DFT results

formula & case & method & remark & log10[k(250 °C)/s⁻¹] for the adsorbed precursor state reacting \\
\hline
amorphous Al2O3 with 7.2 OH per nm², carrying the product of MoCl5 → MoCl4* + Cl* (with one of the surface's O pulled off it and onto the Mo in the product's settled form, so that the unit has no bond to the surface) & reaction MoOCl4* + H2 → MoHCl4(OH)*, 1.11 nm² cell, gas at 10 Pa & transition-state theory on HSE06-D3(BJ)//r2SCAN+rVV10 & not checked against measurements; one patch of a glass that a learned potential made; the precursor's own reaction is doubtful; the slab has a lower form; with estimated vibrations & -9.8 \\